[transition-state theory on rev-vdW-DF2//r2SCAN+rVV10 (no better than guessing on published processes)] bare Cu(111) versus methylated amorphous SiO2 (SiOCH model) with 2.8 Si-CH3 per nm² and 1.4 OH per nm², initial uptake of bis(cyclopentadienyl)ruthenium after the inhibitor acetic acid (100 Pa; a full layer wherever it stays), precursor at 10 Pa (remark: this method missed its lab check on sticking probabilities; first steps on ideal surfaces, not a film's selectivity; one patch of a glass that a learned potential made; the slab may have a lower form; this approach missed its lab check on selectivity; uptake on Cu(111) may be too low): log10 of the uptake selectivity for Cu(111) over SiOCH (ratio of rates) at 350 °C = 13.3
[HSE06-D3//r2SCAN+rVV10] atomic H adsorbed on hydroxylated α-Al2O3(1-102), with 4.1 terminal OH and 4.1 bridging OH per nm², coverage 0.82 per nm² (remark: not checked against measurements): E_slab+ads − E_slab − E_ads,free = -0.67 eV, adsorption energy referenced to half a gas-phase H2 molecule = 1.59 eV
[r2SCAN+rVV10] clean GaN(10-10), reaction Mg(C5H5)2(g) → MgC5H5* + C5H5* (dissociative adsorption; MgC5H5 goes to the N atom and C5H5 to the Ga atom) at two bonded surface atoms (bare Ga and bare N), 1.32 nm² cell (remark: not checked against measurements): product energy referenced to the separated reactants, at the energetically preferred site found = -1.05 eV
[LAK on r2SCAN geometries] amorphous In-Ga-Zn oxide (In:Ga:Zn = 4:2:3), Zn atom (bonded to 4 O; 3.75 Å from the defect) at interstitial H (charge -1; as H on metal; nearest metals Ga at 1.6 Å, Zn at 2.0 Å, In at 2.7 Å, Zn at 3.0 Å and Zn at 3.3 Å) (remark: such values missed their lab check; a learned potential made the glass; usually not the lowest form at this charge): zinc-67 quadrupolar coupling C_Q = 22.7 MHz
[DFT (r2SCAN)] non-crystalline In–Ga–Zn oxide with [In]:[Ga]:[Zn] = 2:1:1, O atom (bonded to 2 In and 1 Ga; 2.61 Å from the defect) at interstitial H (charge -1; as H on metal; nearest metals In at 1.8 Å, In at 1.9 Å, Ga at 2.8 Å, In at 3.4 Å and Ga at 3.5 Å) (remark: not checked against measurements; a learned potential made the glass; usually not the lowest form at this charge; without the cell's charged background, about 0.2 eV higher per unit of positive charge; with the core hole its sign may differ): O 1s binding energy shift in the initial-state approximation, relative to the O mean in the pristine film = -0.39 eV, change in the atom's initial-state O 1s binding energy on introducing the defect = -0.40 eV
[RPBE//rev-vdW-DF2] adsorbed Al(CH3)2 on Al-terminated Al3Ti(110) (remark: the same calculation in rev-vdW-DF2 missed its lab check; some starts fell apart, so it may be short-lived): formation energy, ΔE_form, using solid Al, CH4 gas and H2 gas as references = 1.04 eV
[rev-vdW-DF2//r2SCAN+rVV10] amorphous Si3N4 film surface with NH2 and NH site densities of 4.3 and 4.3 nm⁻², respectively, reaction RuCpEt(CO)2 → Ru(C5H5)Et(CO)* + CO (RuCpEt(CO)2 = dicarbonyl(cyclopentadienyl)(ethyl)ruthenium), 1.16 nm² cell (remark: r2SCAN+rVV10 missed its lab check on barriers; an approximate top, which may be no true saddle; its edge-sharing tetrahedra may be unusually reactive; one patch of a glass that a learned potential made; the slab has a lower form): activation barrier from the adsorbed state = 2.16 eV, ETS relative to the separated reactants = 1.45 eV
[DFT (r2SCAN)] Ru (P63/mmc, hexagonal), Sc on Ru's site at the top of the slip by 1/3[1-100] on (0001) (remark: not checked against measurements; the reference site may not be converged): E_seg at the site nearest the fault plane, negative for binding = -0.722 eV, change in fault energy per 1% of sites, estimated for a dilute random solid solution = -33.0 mJ/m²
[transition-state theory on r2SCAN+rVV10 (no better than guessing on published processes)] pristine W(110) against a β-Si3N4(0001) surface carrying 6.0 OH and 6.0 NH groups per nm², initial uptake of tetrakis(dimethylamido)hafnium after the inhibitor bis(dimethylamino)dimethylsilane (100 Pa; a full layer wherever it stays), precursor at 10 Pa (remark: this method missed its lab check on sticking probabilities; first steps on ideal surfaces, not a film's selectivity; the slab has a lower form; this approach missed its lab check on selectivity; uptake on W(110) may be too high; uptake on hydroxylated Si3N4 is rough): log10 of the uptake rate on W(110) over that on hydroxylated Si3N4 at 150 °C = 8.3, log10 of the uptake rate on W(110) over that on hydroxylated Si3N4 at 250 °C = 5.9, log10 of the uptake rate on W(110) over that on hydroxylated Si3N4 at 350 °C = 4.4
[r2SCAN-D4//ωB97X-D3(BJ)] gas-phase dissociative ionization e⁻ + GeF4(thf) → GeF3(thf) + F⁺ + 2 e⁻, thf: tetrahydrofuran (remark: not checked against measurements): thermochemical reaction threshold ΔE(0 K) = 22.73 eV
[HISS] V_O with 2 added F near the a-HfO2/a-In3GaZn2O8 interface, 0.0 Å into the amorphous HfO2 from interface 2 (remark: one site in one model; includes a wider rearrangement of the stack; a lower structure may be missing; not checked against measurements): binding energy of 2 F relative to free atoms (positive = bound), in charge state +2 before and after = 5.18 eV, E_bind(2 F) referenced to free atoms, positive for binding, at EF = EV of a-In3GaZn2O8 = 5.18 eV, Eb relative to 2 free F atoms (positive if bound), EF at midgap of a-In3GaZn2O8 = 6.36 eV, binding energy of 2 F relative to free atoms (positive = bound), with the Fermi level at the conduction band minimum of amorphous In3GaZn2O8 = 9.55 eV
[HSE06 on r2SCAN geometries] amorphous InGaZnO4 with a low mass density of 5.53 g cm⁻³, Zn atom (bonded to 5 O; 3.21 Å from the defect) at an O vacancy holding two H (charge 0; as two H on metals; the missing O was bonded to 2 In and 1 Zn; nearest metals In at 2.0 Å, Zn at 2.1 Å, In at 2.1 Å, Zn at 3.6 Å and Zn at 3.6 Å) (remark: such values missed their lab check; a learned potential made the glass): zinc-67 quadrupolar coupling C_Q = -17.0 MHz
[PBEsol+SOC + Landauer transport] symmetric tilt boundary on the (11-22) plane of hcp osmium, rotation axis [1-100] (remark: the same calculation in r2SCAN missed its lab check): specific resistance (resistance × area) = 0.547 fΩ m², ⟨R⟩, average electron reflection probability = 42.0 %, Landauer G/A = 0.7669 ×10¹⁵ S/m²
[HSE06 + Boltzmann transport with a constant mean free path] Y3WB7 (Cmcm, orthorhombic), r2SCAN structure, axes a < c < b (remark: the same calculation in r2SCAN missed its lab check): ordinary RH (B ∥ a, B → 0, 295 K) = -34.4 ×10⁻¹⁰ m³/C, weak-field ordinary Hall coefficient at 295 K with the magnetic field along the b axis = -71.3 ×10⁻¹⁰ m³/C, ordinary weak-field Hall coefficient at 295 K with the field along the c axis (negative for electron-like carriers) = -8.92 ×10⁻¹⁰ m³/C, ordinary RH at 295 K (low-field limit, directional average, negative if electron-like) = -38.2 ×10⁻¹⁰ m³/C
[hybrid DFT (HSE06)] near-interface oxygen vacancy in a-Al2O3/a-SiO2, 5.4 Å into the amorphous Al2O3 from interface 2, at a site bonded to 2 Al, Fermi level at the VBM of amorphous Al2O3, against O2 molecules (remark: one site in one model; not checked against measurements): formation energy of the +1 charge state = 2.15 eV, formation energy of the 0 charge state = 5.68 eV
[RPBE ΔSCF on r2SCAN+rVV10 geometries] bare NiAl(110), Ti atom (in I3Ti; bonded to 3 I, and to Ni of the surface) of reacted TiI4 (split into I3Ti (on Ni) and I (on Al and Ni)), coverage 1.08 per nm² (remark: not checked against measurements; other products may be lower; less sure for a transition metal in a compound): core-level Ti 2p3/2 binding-energy shift (relative to Ti bonded to 4 I in gaseous titanium tetraiodide, after adding the adsorbate-free surface's work function) = -3.34 eV
[r2SCAN+rVV10//rev-vdW-DF2] atomic O on acac-precovered Ir(111) (1.9 acac/nm²), 1.61 nm² cell, acac: acetylacetonate (remark: the same calculation in rev-vdW-DF2 missed its lab check on clean surfaces): formation energy (reference species: H2O(g), H2(g)) = 0.44 eV
[ωB97M-V/SMD//B3LYP-D4] the aqueous cleavage of the Ge-H bond of GeH2(GeH3)-H (a cluster model of germanium) by water, 3 further explicit waters, in pure water, direct path with no adduct (remark: this method missed its lab check; the change with temperature is unreliable; ωB97M-V's barriers for Ge and SiGe are far above those from measured etch rates): Gibbs free energy of activation ΔG‡ at 80 °C for the greatest climb from the reactants or any previously reached minimum = 198.5 kJ/mol, base-10 logarithm of the per-bond Eyring rate (s⁻¹) in neat water at 80 °C = -16.5, Gibbs free energy of activation ΔG‡ at 160 °C for the greatest climb from the reactants or any previously reached minimum = 211.9 kJ/mol, base-10 logarithm of the per-bond Eyring rate (s⁻¹) in neat water at 160 °C = -12.6
[HISS + transition-state theory with r2SCAN prefactors] oxygen vacancy in amorphous mixed In–Zn oxide, metal ratio In:Zn = 1:2, 156-atom sample no. 5 (remark: a learned potential made the glass; not checked against measurements): activation energy of the defect's diffusivity at charge +2, 100 to 400 °C = 1.32 eV, log D0 (base 10, D0 in cm²/s) from the Arrhenius relation D = D0 exp(-Ea/kT), q = +2, 100 to 400 °C = -0.9
[r2SCAN+SOC + Boltzmann transport with a constant mean free path] WAl12 (Im-3, cubic), r2SCAN structure (remark: not checked against measurements): [ρ(B) − ρ(0)]/ρ(0) (orbital, B ⊥ J, mean of three axes, Bλ = 100 T nm) = 3.8 %, [ρ(B) − ρ(0)]/ρ(0) (orbital, B ⊥ J, mean of three axes, Bλ = 1000 T nm) = 100 %, longitudinal Lorentz-force magnetoresistance Δρ/ρ0 (three-axis mean, B × mean free path = 100 T nm) = 2.2 %, longitudinal Lorentz-force magnetoresistance Δρ/ρ0 (three-axis mean, B × mean free path = 1000 T nm) = 42 %
[DFT-PBEsol] rutile-type TiO2 with 1 Zr substituted for Ti per 8 formula units, (001) film at 0% biaxial strain, space group C2/m, the ideal rutile cell's axes a ≤ b, single domain at 0 K and fixed strain (remark: the same calculation in r2SCAN+rVV10 missed its lab check; undoped rutile TiO2 comes out much too soft): ΔD/(ε0 ΔE) normal to the film between E = ±1 MV/cm = 250, induced polarization along the film normal at E = 1 MV/cm = 22.05 μC cm⁻², stored energy density at an out-of-plane field of 1 MV/cm = 9.95 J/cm³
[scalar-relativistic r2SCAN] isolated neutral Be–Pd diatomic system, lowest electronic state found, spin-unrestricted: mean-square total spin ⟨S²⟩ at a distance of 1.5 Å = 0.00, mean-square total spin ⟨S²⟩ at a distance of 1.6 Å = 0.00
[r2SCAN-D4/SMD//B3LYP-D4 with no outer waters] aqueous conversion of [Cu(C3H6NO2)(H2O)4]⁺ (octahedral, doublet, ligand bound by 1 amine N and 1 carboxyl O) to [Cu(C3H6NO2)(H2O)3]⁺ (square pyramidal, doublet, ligand bound by 1 amine N and 1 carboxyl O), balanced by liquid water; ligand, in any protonation state: β-alaninate (remark: not checked against measurements): standard Gibbs energy change (ΔG°, 25 °C) = -1.0 kJ/mol
[scalar-relativistic r2SCAN] isolated neutral Cl–Ba diatomic system, lowest electronic state found: energy gap between the two lowest electronic configurations found at 0.25 Å = 0.20 eV, energy gap between the two lowest electronic configurations found at 0.3 Å = 0.22 eV, energy gap between the two lowest electronic configurations found at 0.35 Å = 0.34 eV, energy gap between the two lowest electronic configurations found at 1 Å = 0.35 eV, energy gap between the two lowest electronic configurations found at 1.1 Å = 0.06 eV, energy gap between the two lowest electronic configurations found at 1.2 Å = 0.80 eV
[scalar-relativistic MP2] an isolated pair of neutral Cl and Cr atoms, lowest electronic state found, relative to the separate atoms (remark: not checked against measurements): energy relative to the separated atoms at R = 1.8 Å = -1.882 eV
[r2SCAN+rVV10] bare monoclinic ZrO2(-111), C atom (in C2H6N; bonded to 3 H and N; 1.3 Å above the adsorbate-free surface's top heavy atom) of the adsorbed product of the step SiMe3(NMe2) → SiMe3* + NMe2*, coverage 0.75 per nm² (remark: the product may have lower forms): minimum C–H bond length = 1.09 Å, longest C–H bond = 1.12 Å, C-N bond distance = 1.47 Å
[DFT (r2SCAN)] non-crystalline In–Ga–Zn oxide with [In]:[Ga]:[Zn] = 1:1:4, Zn atom (bonded to 5 O; 3.22 Å from the defect) at an O vacancy holding one H (charge -1; as H on metal; the missing O was bonded to 2 Ga and 1 Zn; nearest metals Ga at 1.8 Å, Zn at 1.9 Å, Ga at 2.7 Å, Ga at 3.1 Å and Ga at 3.4 Å) (remark: not checked against measurements; a learned potential made the glass; it may ionize in a larger cell; metals trap two of the electrons, and in HSE06 such forms are almost never as stable as charge +1; without the cell's charged background, about 0.2 eV higher per unit of positive charge; with the core hole its sign may differ): Zn 1s binding energy shift in the initial-state approximation, relative to the Zn mean in the pristine film = -0.43 eV, change in the atom's initial-state Zn 1s binding energy on introducing the defect = 0.02 eV
[DFT-PBEsol] wurtzite GaN with 8.33% Li and 16.7% Hf on the cation sublattice, stress-free, one quasi-random Ga36Hf8Li4N48 cell (remark: not checked against measurements): lattice parameter a = 3.260 Å, cell parameter c = 5.187 Å
[RPBE//rev-vdW-DF2] decomposition of surface-bound CHOH to surface-bound HCO and hydrogen adatom on Mo(321) (remark: not checked against measurements): surface reaction energy ΔE, each adsorbate in its own cell = -1.53 eV
[DFT-PBEsol] the hcp Ru(0001) / 7.2 N atoms per nm² / CsCl-type RuAl(110) junction, listed from the bottom up, matched at 15:8 surface cells, strained by up to 2%, close-packed rows parallel (remark: the same calculation in r2SCAN missed its lab check; an idealized interface; a lower structure may exist): work of separation along the weakest cleavage plane = 3.45 J/m2
[transition-state theory on r2SCAN-D4//PBE0-D3(BJ)] gas-phase reaction Hf(NiPr2)(OMe)3 → Hf(NHiPr)(OMe)3 + propene (remark: not checked against measurements): log10 of the first-order rate coefficient at the high-pressure limit, in s⁻¹, at 200 °C = -17.0, log10 of the first-order rate coefficient at the high-pressure limit, in s⁻¹, at 300 °C = -11.7, log10 of the first-order rate coefficient at the high-pressure limit, in s⁻¹, at 400 °C = -8.0
[HSE06//r2SCAN+rVV10] hydroxylated monoclinic HfO2(-111), with 2.3 terminal OH and 2.3 bridging OH per nm², 1.31 nm² cell: VBM of the upper half of the slab vs. vacuum = -7.74 eV, CBM of the slab's upper half vs. vacuum = -1.76 eV